First-principles data

GaTa intermetallic (Cmmm) by DFT (PBEsol) -> average DOS within approximately ±0.4 eV of the Fermi level 0.434 states/eV per atom